Simulation summary

amorphous SiO2 with 4.1 OH per nm², reaction O-H* + O-Mo(NtBu)2(NMe2)* → (O)2Mo(NtBu)2* + HNMe2 (later ligand exchange; following O-H* + Mo(NtBu)2(NMe2)2 → O-Mo(NtBu)2(NMe2)* + HNMe2; the grafted Mo is bonded to one O of the surface), 1.45 nm² cell
functional: r²SCAN+rVV10
remark: this method missed its lab check on barriers; may be largely strain; one patch of a glass that a learned potential made
activation energy: 0.61 eV
energy barrier of the reverse surface reaction, from adsorbed products: 0.58 eV
overall energy barrier including desorption (largest rise from any state to a later one): 0.73 eV